{"compound": "rhombohedral Rb4RuH6", "space_group": "R-3c, no. 167", "system": "recoil-free γ-ray resonance absorption by ruthenium-99", "method": "r2SCAN meta-GGA", "Ru Mössbauer isomer shift with respect to ruthenium metal [mm/s]": -0.40, "ruthenium nuclear quadrupole coupling e²Qq [mm/s]": -0.02, "zz component of the Ru electric-field-gradient tensor in its principal axis system [×10²¹ V/m²]": -0.26, "electric field gradient asymmetry η at the ruthenium nucleus": 0.00}
{"compound": "orthorhombic Ti4Mn3Ru", "space_group": "Pmmm, no. 47", "system": "recoil-free γ-ray resonance absorption by ruthenium-99", "method": "r2SCAN meta-GGA", "Ru Mössbauer isomer shift with respect to ruthenium metal [mm/s]": 0.12, "ruthenium nuclear quadrupole coupling e²Qq [mm/s]": -0.04, "zz component of the Ru electric-field-gradient tensor in its principal axis system [×10²¹ V/m²]": -0.53, "electric field gradient asymmetry η at the ruthenium nucleus": 0.61}